DFT results

Formula & System & Theory & Remark & Minimum Pt–Pt distance within the cluster [Å] & Shortest interatomic distance to Mo in the surface [Å] & net Bader charge of the cluster [e] & Hirshfeld net spin population N↑ − N↓ of the cluster [Bohr magnetons] & Adhesion energy of the cluster to the support, without cluster relaxation energy (positive = attractive) [eV] \\
\hline
a 2-atom Pt cluster on Mo(110), with half a layer of O in threefold hollows (2×1) & lowest form found, including any reaction with the surface & r2SCAN+rVV10 & may include a change of the surface itself; it reacts with the surface, and a lower structure may well be missing & 2.79 & 2.50 & -1.20 & 0.0 & 9.36 \\